| Crystal | Space group | Theory | Computed bandgap energy [eV] |
|---|---|---|---|
| In2B | #58 | RPBE+D3 | 0.00 |